With r2SCAN+D3(BJ), we obtain for In at the Zn position in Zn3N2 in Ia-3 (sublattice concentration 1/24) a computed energy gap between occupied and unoccupied states of 0.000 eV.
Calculations on a (1 1 0) slab of Ag2PdCoF6 in P-1 (film thickness 9.6 Å) with PBEsol yield a computed VBM–CBM gap of 0.00 eV.
With HSEsol+SOC, we obtain for a (1 0 0) slab of CsRbBr2F2 in I4mm (film thickness 8.3 Å) an ionization potential (IP) of 5.44 eV.
Calculations on Pt2CoRu5Al8 in I4/mmm with PET-OMat-S (machine-learned potential) yield a formation energy of -0.76 eV/atom.
Calculations on a free-standing 2D crystal of Sb2SSeTe with r²SCAN yield an electron affinity χ of 4.53 eV.
Calculations on a (10-10) slab of Ta3W4Mo2 in P-3m1 (film thickness 7.8 Å) with r²SCAN yield a surface energy γ of 3.45 J m⁻².
With LDA, we obtain for Sc substituting for Ti in Ti4Ir7Si6 in Im-3m (1 in 8) a density of states within about 0.4 eV of the Fermi energy of 0.497 states/eV per atom.
With HSE06, we obtain for a (1 0 0) slab of Cs2AuMnBr6 in I4/mmm (film thickness 7.7 Å) a magnetization M of 0.40 μB per atom.
Calculations on Rb2KInF6 in I4/m with r²SCAN yield a computed widest gap in the density of states around E_F of 6.364 eV and a computed energy gap between occupied and unoccupied states of 6.364 eV.
Calculations on a (1 0 0) slab of Au5Ag4 in I4/mmm (film thickness 13.0 Å) with r2SCAN+D4 yield a WF of 4.65 eV.
Calculations on Zr2Ir3PtSi4 in P-4m2 with r²SCAN yield a density of states within about 0.4 eV of the Fermi energy of 0.360 states/eV per atom.
Calculations on TiNbAl6 in P4/mmm with AM05 yield a density of states within about 0.4 eV of the Fermi energy of 0.583 states/eV per atom.
With LDA, we obtain for a (1 1 0) slab of FeAl in Imma (film thickness 9.6 Å) (remark: doubtful: it includes the strain energy of another functional's geometry) a surface energy γ of 2.59 J m⁻².
Calculations on a (11-20) slab of ordered InTe0.5Se0.5 in R-3m (film thickness 6.4 Å) with r²SCAN yield a WF of 4.61 eV.
Calculations on a (1 0 0) slab of LaAg2Sn2 in I4/mmm (film thickness 4.5 Å) with PBEsol yield a WF of 4.08 eV.
With r²SCAN, we obtain for a (10-10) slab of AuCu5 in P-62m (film thickness 11.7 Å) a density of states within about 0.2 eV of the Fermi energy of 0.271 states/eV per atom.